Simulation summary

Crystal, System, Theory, Remark, Isotropic hyperfine parameter A_iso of ¹⁴N [MHz], b(¹⁴N) in A∥ = a + 2b [MHz], Quadrupolar coupling constant CQ for nitrogen-14 [MHz], EFG asymmetry parameter η, Spin density integrated over the atom's Voronoi cell [electrons], s-projected spin magnetization within the atom's PAW sphere [electrons]
β-Si₃N₄, "defect pair of a carbon atom occupying a nitrogen lattice site and a carbon atom occupying a nitrogen lattice site, charge -1, spin 1/2, on the N site with 3 Si at a mean 1.73 Å and the N site with 3 Si at a mean 1.73 Å, about C3h symmetry, nucleus: N with 3 Si at 1.73 to 1.76 Å, 2.94 Å from the atom with the most spin, mean of 6 alike", HSE06 hybrid DFT, this charge is never the stable one, 1.77, 0.42, -2.29, 0.08, 0.007, 0.001